With r2SCAN+rVV10, we obtain for the reaction Hf-O + H2S → Hf-SH + H-O of one molecule with one Hf-O bond in vitreous HfO2 (prior to the molecule's arrival, at one 2.12 Å Hf–O bond chosen for a low transition state, attacked Hf bonded to 7 O, leaving O bonded to 3 Hf at 103° and 141° to it) (remark: a learned potential made the glass) a QTAIM charge of the attacked Hf center of 2.59 e and a Bader charge of the leaving oxygen of -1.35 e.
Calculations on the reaction Hf-O + H2S → Hf-SH + H-O of one molecule with one Hf-O bond in amorphous HfSiO4 (at one 2.02 Å bond picked as typical, with the attacked Hf bonded to 6 O, and the leaving O to 3 Hf at angles of 113° and 147° to the bond, with the molecule beside it, before it reacts) with r2SCAN+rVV10 (remark: a learned potential made the glass; other bonds change too) yield a QTAIM charge of the attacked Hf center of 2.64 e, a Bader charge of the leaving oxygen of -1.32 e, a net Bader charge on the reacting molecule's S of 0.06 e and a Bader charge on the transferred H atom of 0.02 e.